Formula & System & Functional & Remark & Result \\
\hline
unsupported (011) nanosheet comprising 6 cationic layers of orthorhombic Pca21-Hf$_{0.5}$Zr$_{0.5}$O$_2$ & P$_s$ along c, interleaved Hf and Zr atomic layers, H⁺(ads) on the negative surface and OH⁻(ads) on the positive, 1 each per 37 Å² cell & r²SCAN+rVV10 & not checked against measurements & avg. bond length (cation layer no. 1 from the +P surface) 2.085 angstrom; avg. bond length (cation layer no. 2 from the +P surface) 2.133 angstrom; avg. bond length (cation layer no. 3 from the +P surface) 2.142 angstrom; avg. bond length (cation layer no. 4 from the +P surface) 2.139 angstrom; avg. bond length (cation layer no. 5 from the +P surface) 2.148 angstrom; avg. bond length (cation layer no. 6 from the +P surface) 2.087 angstrom \\
a free-standing (201) film of 5 cation layers cut from antipolar orthorhombic (Pbca) ZrO2 & indexed on a 10.1 × 5.3 × 5.1 Å cell, bare & r²SCAN+rVV10 & not checked against measurements; it may have no barrier to the lower form; only metastable & ⟨d$_{bond}$⟩ in cation layer 1 from the higher-E$_{vac}$ face 2.087 angstrom; ⟨d$_{bond}$⟩ in cation layer 2 from the higher-E$_{vac}$ face 2.143 angstrom; ⟨d$_{bond}$⟩ in cation layer 3 from the higher-E$_{vac}$ face 2.167 angstrom; ⟨d$_{bond}$⟩ in cation layer 4 from the higher-E$_{vac}$ face 2.152 angstrom; ⟨d$_{bond}$⟩ in cation layer 5 from the higher-E$_{vac}$ face 2.068 angstrom \\